Simulation summary

[PBE+D3] beta-germanium(IV) nitride (space group P63/m, hexagonal), (0001) surface plane, t_film = 4.7 Å: calculated minimum direct band gap = 0.321 eV